Crystal  System  Method  Remark  Result
bare TiN(100)  C atom (bonded to 2 C and O, and to Ti of the surface) of intact adsorbed hexafluoroacetylacetone (enol), coverage 0.86 per nm²  r2SCAN ΔSCF on r2SCAN+rVV10 geometries  not checked against measurements; at best metastable, as a reacted form is lower  core-level C 1s binding-energy shift (relative to C bonded to O and 2 C in gaseous Hhfac, 1.31, 1.36 and 1.52 Å from its heavy neighbours, after adding the adsorbate-free surface's work function) -5.62 eV; initial-state part of the C 1s shift (relative to C bonded to O and 2 C in gaseous Hhfac, 1.31, 1.36 and 1.52 Å from its heavy neighbours, after adding the adsorbate-free surface's work function) -3.25 eV; final-state (screening) part of the C 1s shift (relative to C bonded to O and 2 C in gaseous Hhfac, 1.31, 1.36 and 1.52 Å from its heavy neighbours, after adding the adsorbate-free surface's work function) -2.37 eV
m-zirconium oxide  Pᵢ, with the pure elements as reservoirs  rev-vdW-DF2 with HSE06 band edges  a lower state may be missing; not checked against measurements  formation energy with the Fermi level at midgap 2.71 eV; preferred defect charge q with the electron chemical potential at mid-gap 3 e
gaseous Mg(NH2)⁺  singlet, cation of: amidomagnesium  ωB97X-D3(BJ)  -  harmonic normal-mode frequency no. 1 of 6 counted from the lowest 114 cm-1; harmonic normal-mode frequency no. 2 of 6 counted from the lowest 612 cm-1; harmonic normal-mode frequency no. 3 of 6 counted from the lowest 793 cm-1; harmonic normal-mode frequency no. 4 of 6 counted from the lowest 1539 cm-1; harmonic normal-mode frequency no. 5 of 6 counted from the lowest 3594 cm-1; harmonic normal-mode frequency no. 6 of 6 counted from the lowest 3680 cm-1
gallium mononitride  P_N–Fe_Ga, charge +1, C3v symmetry, local vibrational mode: the 2nd highest of 2, 2-fold degenerate, in a phonon gap  PBEsol at r2SCAN's lattice  its lab check passed, but had no case like this  vibrational frequency in the harmonic approximation 398 cm-1
clean Cu(111) surface  O atom (bonded to H, and to 3 Cu of the surface) of intact adsorbed OH, coverage 1.14 per nm²  r2SCAN+rVV10  -  r(O-H) 0.96 angstrom; minimum adsorbate–substrate bond length d(O–Cu) 2.00 angstrom; d_max(O–Cu_surf) 2.01 angstrom; z coordinate relative to the highest non-hydrogen atom of the slab without adsorbate 1.3 angstrom
dissociative ionization of gaseous Co(NO) to Co + NO⁺ + 2 e⁻ by electron impact  -  r2SCAN-D4//ωB97X-D3(BJ)  not checked against measurements; the double hybrid and the other functionals disagree; a ground state's spin is unsure; lacks the spin-orbit correction  thermodynamic threshold energy at 0 K 11.38 eV
a-TiO₂ slab with 4.1 surface OH per nm²  reaction O-H* + Hf(MeCp)2Me2 → O-Hf(MeCp)Me2* + MeCpH (Hf(MeCp)2Me2 = dimethylbis(methylcyclopentadienyl)hafnium), 1.46 nm² cell  HSE06-D3(BJ)//r2SCAN+rVV10  r2SCAN+rVV10 missed its lab check on barriers; one patch of a glass that a learned potential made  transition-state energy relative to the adsorbed state 1.17 eV; transition-state energy relative to the separated reactants -0.35 eV
In interstitial in a-Ta₄N₅  relaxed from the largest voids, mean over sites  r²SCAN  a learned potential made the glass  Bader charge of In at the transition state of the easiest hop 0.53 e; V_B(In) at the TS of the lowest-E_a hop 17.8 Å³; In magmom at the transition state of the easiest hop 0.0 Bohr magnetons; nearest-neighbor distance of In at the saddle point of the lowest-barrier hop 2.21 angstrom
cyclo[CCHCHCHCH]* → cyclo[CCCHCHCH]* + H* on Al/Rh-terminated RhAl(110)  -  r2SCAN+rVV10//rev-vdW-DF2  the same calculation in rev-vdW-DF2 missed its lab check  activation energy from the adsorbed reactant 0.52 eV
Si4O5N2 on Si(001)  Si dangling bond (backed by three Si, a centre of the Pb family) near the interface, 0.9 Å into the Si from interface 1, total charge 0, reaction: Si-H + HF → Si-F + H2  r2SCAN + harmonic transition-state theory  one path at one site in one model; only H's modes are counted; no tunnelling; not checked against measurements  k_r,H/k_r,D at 125 °C 1.8; k_r,H/k_r,D at 400 °C 1.6
polar orthorhombic (Pca21) ZrO2 with Ba on 3.12% of the cation sites and Nb on 6.25% of the cation sites  stress-free, one quasi-random Zr29Nb2BaO64 cell, single domain, axis 1 the long one and 3 along the polarization as counted from fluorite  r²SCAN  not checked against measurements  piezoelectric charge coefficient (d33) -2.3 pm/V; piezoelectric charge coefficient (d31) -7.0 pm/V; piezoelectric charge coefficient (d32) -2.9 pm/V; piezoelectric charge coefficient (d15) -3.9 pm/V; piezoelectric charge coefficient (d24) 11.3 pm/V; effective thin-film piezoelectric constant d33,f, clamped in plane, along c -5.05 pm/V
formation of [ZnI(H₂O)₅]⁺ from [Zn(H₂O)₆]²⁺ and I⁻ in water with loss of H₂O  -  r2SCAN-D4/SMD//B3LYP-D4 with 12 explicit outer waters  the same calculation in ωB97M-V/SMD missed its lab check; the method's mean absolute error on like measurements is 1.9 log units  log10 of the stability constant at 25 °C -0.2